Calculated properties

RPBE run on Cl at the Σ7 (111) twist grain boundary in fcc Cu, one solute atom per 1.16 nm² (remark: the same calculation in r2SCAN missed its lab check) finished: segregation energy from a substitutional site in bulk Cu (negative if bound) (most stable site) = -0.50 eV
DFT-r2SCAN run on Ta at the Cu(111)/TaN(0001) coincidence interface with N-terminated WC-type TaN, one solute per 0.66 nm² of interface, lattice-matched at 4:3 surface cells with a 30° twist, mismatch strain of -0.6% and -0.6% taken up by TaN (remark: not checked against measurements; an idealized interface, with no sites tried inside the TaN; the two sides sheared, so it depends on the coverage) finished: segregation energy from a substitutional site in bulk Cu (negative if bound) (most stable site) = -3.03 eV